compound  space group  case  theory  result
C₆H₁₆O₁₄  P1̄  -  HSE06+D3  computed energy band gap 6.86 eV
Cd2SnGeP2Sb2  C2  -  DFT (PBEsol)  ΔEf 0.02 eV per atom
Ti₂FeS₄  Fd3̄m  at 6 GPa  DFT (PBEsol)  density of electronic states g(E) within roughly 0.4 eV on either side of the Fermi level 0.803 states/eV per atom; maximum local spin moment 2.185 μ_B
RhKGeS₄  Imma  -  DFT (r2SCAN)  50th-percentile optical transition energy 3.480 eV
PtZrSi  P6₃mc  -  DFT (LDA)  computed energy band gap 0.00 eV
AgHfF₆  I4/mmm  -  DFT (r2SCAN)  density of electronic states g(E) within roughly 0.4 eV on either side of the Fermi level 0.533 states/eV per atom
Mn₄Hg₃S₃Te₄  R3m  -  DFT (r2SCAN)  magnetic moment 1.42 μ_B/atom
MoMg₃N₄  C2/m  -  HLE16  computed minimum direct band gap 2.143 eV
ZnIrLaCa  Amm2  -0.75% uniaxial strain along [001]  HSEsol+SOC  volume per atom 24.1 A^3/atom
C9H3Cl2NO2S  C2/c  at 1.5 GPa  r2SCAN+D4  computed energy band gap 2.83 eV
Al₂Ba₃Se₆  I4/mmm  -  DFT (r2SCAN)  ΔEf -1.72 eV per atom
In₈Ag  I4/mmm  at 6 GPa  DFT (r2SCAN)  density of electronic states g(E) within roughly 0.2 eV on either side of the Fermi level 0.372 states/eV per atom